Computed values

## Ruddlesden-Popper Sr5Ti4O13 in which La occupies 1 of the Sr sites and Al occupies 1 of the Ti sites in each 2-formula-unit cell, lowest arrangement found, stress-free, space group C2, the ideal Ruddlesden-Popper cell's axes a ≤ b
PBEsol on r²SCAN+rVV10 geometries results
remark: this method missed its lab check
electronic dielectric constant along a: 5.64
relative permittivity at optical frequencies for E ∥ b: 5.59
high-frequency dielectric constant along c: 5.42

## perovskite BaZrO3 with 1 Zn for Ba in 8 formula units, stress-free, space group P1, pseudocubic axes a ≤ b ≤ c
PBEsol on r²SCAN+rVV10 geometries results
remark: this method missed its lab check
electronic dielectric constant along a: 4.96
relative permittivity at optical frequencies for E ∥ b: 4.86
high-frequency dielectric constant along c: 4.90